Ag2SiSe3 (space group Cm) was studied in r²SCAN+D3(BJ), where its volume equals 24 Å³/atom. The (1 1 1) surface of L12 VRh3 (8.7 Å thick film) was studied in HSE06 hybrid DFT, where its work function equals 5.0 eV. Neutral Pt on the Al site in Pt3NiCuAl3 (space group R3) (32-site supercell) was studied in HSE06 hybrid DFT, where its density of states within about 0.4 eV of the Fermi level equals 0.300 states/eV per atom. A Ta-on-Zr substitution in LaZrSi (space group P4/nmm) (1-in-8 replacement) was studied in HSE06 hybrid DFT (remark: doubtful: it includes the strain energy of another functional's geometry), where its substitution energy equals 0.4 eV.